Calculated properties

Within DD-RSH-CAM, interstitial Ag in Ta3N5 in Cmcm is found to have a nearest-neighbour Ag–N distance, charge state +3 of 2.08 Å and a nearest-neighbour Ag–N distance, charge state +1 of 2.44 Å. Within r2SCAN meta-GGA, a Ga atom (bonded to 3 O and 1 H; to 4 O without the defect; 1.74 Å from the defect) at an O vacancy holding one H (charge +1; as H on metal; the missing O was bonded to 3 Ga; nearest metals Ga at 1.8 Å, Ga at 1.8 Å, Ga at 3.3 Å, Ga at 3.4 Å and Ga at 3.4 Å) in amorphous In-Ga-Zn-O (In:Ga:Zn = 1:3:2) (remark: such values missed their lab check; a learned potential made the glass) is found to have a gallium-71 quadrupolar coupling C_Q of 24.2 MHz and a quadrupolar asymmetry of 0.45. Re replacing Si in β-Si₃N₄ (charge +2, spin 1/2, about Cs symmetry, nucleus: Si with 4 N at 1.71 to 1.77 Å, 3.05 Å from the atom with the most spin) was studied in r2SCAN on HSE06 geometries, where its Voronoi atomic spin population ρ equals 0.013 electrons. Within HSE06 ΔSCF on r2SCAN geometries, an In atom (with a share of the trapped electrons; neighbours O at 2.12, 2.23, 2.28 and 2.43 Å; nearest metal Ga at 2.96 Å; 1.72 Å from the defect) at an O vacancy (charge 0; the missing O was bonded to 2 In and 1 Ga; nearest metals In at 1.7 Å, Ga at 1.9 Å, In at 2.4 Å, In at 3.4 Å and In at 3.4 Å) in non-crystalline In-Ga oxide of metal composition In:Ga = 2:1 (remark: not checked against measurements; a learned potential made the glass; it may ionize in a larger cell) is found to have an In 3d core-level binding energy shift relative to the In average in the defect-free film of -0.73 eV. Within harmonic transition-state theory on optB88-vdW//rev-vdW-DF2, the elementary step CH₃OH* → CH₃* + OH* on Mo(321) at an Br precoverage of 6.3 nm⁻² (supercell area of 1.11 nm²) (remark: the same calculation in rev-vdW-DF2 missed its lab check on clean surfaces' barriers; a structure isn't fully relaxed; the layer rearranges into a higher form than its reference, and a lower one may exist; a lower path, on which other bonds change too, may exist; any barrier to entering the layer is left out) is found to have a log10 of the reactive sticking coefficient at 300 °C, neglecting site blocking by the layer of -2.9. Within r2SCAN molecular dynamics, the recoil ejection of Si from the surface of Si(111) with an on-top H monolayer (one per top Si) plus an additional 2.6 HCl per nm² (kick along the outward normal to the Si atom and not to its ligands, which has 1 Si-Si and 3 Si-Cl bonds to the surface or its ligands and lies 0.82 Å below the highest atom, 1.15 nm² cell at 0 K, one trajectory after a recoil of 4.707 eV) is found to have an emission angle θ with respect to the surface normal as the SiCl₃ comes clear of 1 deg, a tangential translational energy of the SiCl₃ fragment as it breaks free of the surface of 0.00 eV, a kinetic part of the SiCl₃ rovibrational energy at escape of 1.00 eV, a slab kinetic energy at the moment of SiCl₃ escape of 0.20 eV and a largest slab-atom displacement at the moment the ejected SiCl₃ comes clear of 0.18 Å. N₂H₄ on the (0001) surface of ruthenium precovered with 5.9 C₂H₅ species per nm² (supercell area of 1.02 nm²) was studied in rev-vdW-DF2 (remark: this method missed its lab check on clean surfaces), where its ΔE_ads (negative for stable adsorption) equals -0.52 eV and its change in adsorption energy relative to the clean surface (positive = weaker binding) equals 1.22 eV. An unsupported Ø 0.64 nm nanowire with [110] axial orientation, made of ScAl in Pm3̄m, #221 (8 atoms per unit cell, composition Al₄Sc₄, T = 300 K, transport along the wire axis) was studied in RPBE on rescaled r2SCAN geometries (remark: not checked against measurements), where its ballistic conductance G with a rigid -0.2 eV shift of the Fermi level equals 4.55 G₀, its ballistic conductance G with a rigid -0.1 eV shift of the Fermi level equals 4.52 G₀, its ballistic conductance G with a rigid +0.1 eV shift of the Fermi level equals 3.69 G₀ and its ballistic conductance G with a rigid +0.2 eV shift of the Fermi level equals 3.32 G₀. Within r2SCAN meta-GGA, an O atom (bonded to 1 Ga and 3 Zn; 3.22 Å from the defect) at an O vacancy with one H 2.9 Å away (charge -1; as H on metal; the missing O was bonded to 1 Ga and 3 Zn; the metals nearest to the vacant site are Zn at 1.7 Å, Ga at 1.7 Å, Zn at 1.7 Å, Zn at 2.6 Å and Zn at 2.9 Å) in amorphous In-Ga-Zn-O (In:Ga:Zn = 1:3:6) (remark: such values missed their lab check; a learned potential made the glass; metals trap two of the electrons, and in HSE06 such forms are almost never as stable as charge +1) is found to have a ¹⁷O quadrupolar coupling constant C_Q of 2.26 MHz and a quadrupolar asymmetry of 0.38. Within r2SCAN+rVV10, a C atom (in C4H12NSi; bonded to 3 H and N; 2.3 Å above the adsorbate-free surface's top heavy atom) of reacted SiMe2(NMe2)2 (split into C4H12NSi (on Ga and O) and C2H6N (on Ga)) on pristine β-Ga₂O₃(010) (adsorbate coverage of 0.73 per nm²) (remark: the surface is metastable, as it has a lower form; other products may be lower) is found to have a C–H bond length of 1.09 Å and a C–N bond length of 1.49 Å. diffusion of the Ir vacancy along the coincidence interface of IrAl(110) with Ta-terminated WC-type TaN(0001) (commensurate 9:16 interface supercell, rotated 5.9°, TaN strained -0.4%/-4.2%) was studied in RPBE (remark: the same calculation in r2SCAN missed its lab check; an idealized interface), where its E_segr vs the same defect in bulk IrAl (<0 = bound) equals 0.91 eV. Within TASK on r2SCAN geometries, Zn2SnO4 (P4122) with W on 6.25% of the Sn sites (7.7×10²⁰ cm⁻³) (periodic array of neutral dopants, at the undoped r2SCAN lattice, no spin-orbit coupling) (remark: not checked against measurements; dopant states pin the Fermi level, so the carrier count is an estimate) is found to have a net magnetic moment per dopant of 1.54 μB, a W local moment of 1.26 μB and a local magnetic moment on the neighbors of W of -0.05 μB. Within HSE06 hybrid DFT, interstitial C near the interface of nitrided SiO2 on the polar faces of 4H-SiC (1.8 Å into the amorphous SiO2 from interface 1, the Si face, (0001), of 4H-SiC against nitrided SiO2, bonded to 1 C + 1 H at charge +2, bonded to 1 C + 2 Si at charge -2) (remark: one site in one model; this method missed its lab check) is found to have an isotropic 29Si hyperfine splitting constant of the atom bearing the most spin density, in the -1 charge state of -595.2 MHz. Within PBEsol on HSE06 geometries, Zr replacing Al complexed with a N monovacancy in wurtzite AlN in P6₃mc, #186 (charge 0, spin 1, about Cs symmetry, nucleus: Al with 3 N at 1.90 to 1.92 Å, 2.93 Å from the atom with the most spin, mean of 2 alike) is found to have a ²⁷Al quadrupolar coupling constant of 3.77 MHz and a Voronoi atomic spin population ρ of 0.196 electrons. I diffusing interstitially in NiAl in Pm3̄m, #221 (stable configuration: substitutional I on the Al sublattice plus the ejected Al atom) was studied in PBEsol + harmonic transition-state theory on rescaled r2SCAN geometries and vibrations (remark: not checked against measurements; the lowest interstitial has a host atom off its site, which may take a high barrier to reach; the small cell strains the interstitial, raising its energy; the small cell strains the saddle, raising its energy; one saddle of the network is mostly a move of host atoms, with an assumed prefactor; most of the impurity would be trapped at vacancies, so a measured diffusivity would be lower; reaching this path from the most stable site may cost more), where its common logarithm of the diffusion constant in m² s⁻¹ at 100 °C equals -16.2, its common logarithm of the diffusion constant in m² s⁻¹ at 400 °C equals -12.6, its common logarithm of the diffusion constant in m² s⁻¹ at 800 °C equals -11.1, its effective activation energy of diffusivity, −k_B d(ln D)/d(1/T), at 400 °C equals 0.58 eV and its log₁₀ of the diffusivity prefactor in m²/s at 400 °C equals -8.3. The etch step (*O)SiF(CH3)2 + HCl(g) → *OH + SiClF(CH3)2(g) (HCl breaking the last Si-O back bond) on hydroxylated α-cristobalite SiO₂(101) (4.9 OH/nm², single silanols) (cell area 1.63 nm²) was studied in r2SCAN+rVV10, where its zero-point energy correction to the barrier relative to the adsorbed reactant equals 0.07 eV, its ZPE correction to the transition-state energy relative to the separated reactants equals 0.12 eV, its ZPE(adsorbed reactant state) − ZPE(separated reactants) equals 0.04 eV and its zero-point contribution to ΔE_rxn from separated reactants to separated products equals 0.09 eV.